{"compound": "gallium(III) antimonide-I", "method": "DFT (r2SCAN)", "bulk modulus K [GPa]": 52, "measured": "bulk modulus 56 GPa (zincblende)"}